First-principles data

optB86b-vdW gives an antiparallel bilayer of HfSe2 on ZrSe2 in AbC CbA stacking (anion positions in capital letters, lowest plane first, strained to remove the lattice mismatch) (remark: not checked against measurements) a ΔV (top vacuum − bottom vacuum) of 51.2 mV.
optB86b-vdW predicts that a vdW heterobilayer (top layer SnS2, bottom layer GaSe, parallel alignment, AbbA BcA stacking) (anion positions in capital letters, lowest plane first, strained to remove the lattice mismatch) (remark: not checked against measurements) has a ΔV (top vacuum − bottom vacuum) of -154.8 mV, an interlayer shear mode frequency in the rigid-layer approximation of 17.0 cm^-1 and a wavenumber of the rigid-layer breathing mode of 29.4 cm^-1.
optB86b-vdW gives a vdW heterobilayer with WSe2 as the bottom layer and H-WSTe as the top layer (Te-W-S, Te at the interface) in AbA CbC registry (anion positions in capital letters, lowest plane first, strained to remove the lattice mismatch) (remark: not checked against measurements) a ΔV (top vacuum − bottom vacuum) of -1284.7 mV, an interlayer shear mode frequency in the rigid-layer approximation of 7.3 cm^-1 and a wavenumber of the rigid-layer breathing mode of 22.8 cm^-1.
HSE06-D3(BJ) on r²SCAN+rVV10 geometries gives a bilayer of WSSe (Se-W-S from the bottom) on MoSe2 in AbA BcB stacking (sites lettered from the bottom, anions in capitals, strained to a common lattice) (remark: not checked against measurements) a ΔV (top vacuum − bottom vacuum) of -747.5 mV.
HSE06-D3(BJ) on r²SCAN+rVV10 geometries predicts that WSe2 (6 ML, layer sequence AbA BcB AbA BcB AbA BcB) (stacking sequence read from the bottom up, capital letters denote anions) (remark: not checked against measurements) has a ΔV (top vacuum − bottom vacuum) of -44.6 mV and a perpendicular 2D polarization P⊥ (positive from bottom to top) of -0.395 pC/m.
optB86b-vdW predicts that the HfS2 (top)/GaS (bottom) bilayer with antiparallel alignment and AbbA CbA stacking (anion positions in capital letters, lowest plane first, strained to remove the lattice mismatch) (remark: not checked against measurements) has a ΔV (top vacuum − bottom vacuum) of -30.7 mV, an interlayer shear mode frequency in the rigid-layer approximation of 17.3 cm^-1 and a wavenumber of the rigid-layer breathing mode of 31.3 cm^-1.
HSE06-D3(BJ) on r²SCAN+rVV10 geometries predicts that an antiparallel bilayer of HfS2 on H-MoTe2 in AbA AcB stacking (sites lettered from the bottom, anions in capitals, strained to a common lattice) (remark: not checked against measurements) has a ΔV (top vacuum − bottom vacuum) of -110.2 mV.
rev-vdW-DF2 gives a parallel bilayer of CdI2-type ZnCl2 on H-MoTe2 in AbA CaB stacking (anion positions in capital letters, lowest plane first, strained to remove the lattice mismatch) (remark: not checked against measurements) a ΔV (top vacuum − bottom vacuum) of 147.5 mV, an interlayer shear mode frequency in the rigid-layer approximation of 12.2 cm^-1 and a wavenumber of the rigid-layer breathing mode of 29.1 cm^-1.